Calculated properties

[transition-state theory on r2SCAN+rVV10] clean Ru(0001) surface, reaction [C5H6O2]H* + Ti(NMe2)4 → [C5H6O2]Ti(NMe2)3* + HNMe2 (Ti(NMe2)4 = tetrakis(dimethylamido)titanium) at a full inhibitor layer of acetylacetone (enol) (bound by Hacac → C5H7O2* + ½ H2; 2.5 per nm²), less one molecule per cell,, 1.57 nm² surface unit cell, gas-phase pressure of 10 Pa (remark: not checked against measurements; with estimated vibrations): log10 of the frequency factor for reaction of the adsorbed molecule in s⁻¹ at 250 °C = 8.1, decadic logarithm of the rate coefficient in s⁻¹ for reaction out of the adsorbed state at 250 °C = 10.2, log10(k_−1/s⁻¹) for the reverse step at 250 °C = 10.1, decadic logarithm of the reaction probability per incident molecule at 250 °C = -0.4
[r²SCAN] polar Pca2₁ Hf0.5Zr0.5O2 with cation-site La and anion-site F fractions of 6.25% and 3.12% respectively, zero pressure, single Hf15Zr15La2O62F2 SQS realization, uniform (no nucleation or domain walls) switching via Pbcm with through-plane O displacement past the cations (remark: not checked against measurements): activation barrier for ferroelectric switching = 158.6 meV per formula unit, energy of the polarization-reversed state with respect to the starting state, for a fixed dopant arrangement = 7.4 meV per formula unit, spontaneous polarization P_s (half the switched charge along c) = 67.9 μC/cm2
[rev-vdW-DF2] W-substitutional Mo in freestanding ML 2H-WTe2: ground-state charge for electron chemical potential at midgap = 0.00 e
[harmonic transition-state theory on RPBE//rev-vdW-DF2] bond scission in adsorbed CH3Cl yielding CH3* + Cl* on the Si/Ti-terminated (131) plane of the C54 polymorph of TiSi2 (Miller indices for a < b < c): decadic logarithm of the forward rate coefficient in s⁻¹ at 200 °C = 8.6, decadic logarithm of the forward rate coefficient in s⁻¹ at 300 °C = 9.6, decadic logarithm of the forward rate coefficient in s⁻¹ at 400 °C = 10.2, log10(k_rev/s⁻¹) at 300 °C, per site at unit coverages = -4.9, log10 of the reaction probability per gas-surface collision at 300 °C = -2.9
[HISS] wurtzite GaN (P6_3mc, #186), vacancy on the Ga sublattice, total magnetization (μB): 1 for q = -2, 0 for q = -3 (remark: such values missed their lab check): photon energy of vertical emission on electron capture at charge -2, if radiative = 0.67 eV, vertical electron photoionization energy of the defect in charge state -3 = 2.11 eV, vertical luminescence energy for valence-band hole capture, initial defect charge -3 = 1.95 eV, E_opt (vertical), hole photoionization to the valence band from charge -2 = 3.39 eV
[scalar-relativistic MP2] two-atom system of uncharged Mo and Ag in free space, vs. E_cm, classical scattering on the repulsive part of V(r), lowest state found (remark: not checked against measurements; less sure, as one determinant describes the pair poorly): σ_m at 100 eV = 4.83 Å², σ_m at 300 eV = 3.11 Å², σ_m at 1000 eV = 1.81 Å², σ_m at 3000 eV = 0.983 Å²
[TASK] •N=Si2 center near the interface of Si2N2O on Si(001), 0.4 Å into the a-Si2N2O from interface 1 (remark: one site in one model; one charge is only metastable; the defect moves or rebonds away from this site; a nearby site is lower; a lower state of another sort isn't counted; the same calculation in HSE06 missed its lab check): (0/-1) charge transition level above the Si VBM = 1.31 eV
[ωB97M-V//ωB97X-D3(BJ)] gas-phase dissociative ionization e⁻ + GeCl2(OtBu) → GeCl2 + OtBu⁺ (rearranged) + 2 e⁻ (remark: not checked against measurements): reaction threshold energy from thermochemistry at 0 K = 7.53 eV